crystal & space group & case & functional & remark & result \\
\hline
gas-phase ion-pair formation e⁻ + MoMe(CO)2 → Mo(CO)2⁺ + CH3⁻ + e⁻ & - & - & r2SCAN-D4//ωB97X-D3(BJ) & not checked against measurements & 0 K thermochemical threshold energy 9.92 eV \\
unsupported 12-cation-layer slab model of the (110) surface of cubic fluorite CeO$_2$ (Fm-3m) & - & nothing adsorbed on either face & PBEsol on r2SCAN+rVV10 geometries & not checked against measurements & γ$_{surf}$ (mean of both faces) 1.2 J/m2; energy relative to the bulk cubic (fluorite, Fm-3m) phase 249.9 meV per cation; absolute difference in E$_{vac}$ between the top and bottom surfaces 0.00 eV \\
an isolated pair of neutral K and V atoms & - & lowest electronic state found, relative to the separate atoms & scalar-relativistic ωB97M-V & not checked against measurements & V(r = 1.8 Å) 3.324 eV; V(r = 2 Å) 1.595 eV; V(r = 2.2 Å) 0.632 eV; V(r = 2.4 Å) -0.039 eV; V(r = 2.6 Å) -0.453 eV \\
diamond cubic Si & Fd-3m & B on Si's site, charge -1, no free-carrier scattering, 1e20 defects/cm³ & PBEsol (partly with r2SCAN force constants) + T-matrix and Boltzmann transport & the same calculation in r2SCAN missed its lab check on dopants that give free carriers & lattice thermal conductivity κ$_L$ at 300 K in the mass-only approximation for defect scattering 119 W/mK; phonon thermal conductivity at 300 K with defect-induced force-constant changes but no mass difference 115 W/mK \\